r2SCAN + SOC gives holes in YN (P63/mmc) a (PF/τ)_max (300 K, abs(S) ≥ 100 μV/K) of 4.5 ×10¹⁰ W/(m K² s) and a (PF/τ)_max (600 K, abs(S) ≥ 100 μV/K) of 20 ×10¹⁰ W/(m K² s).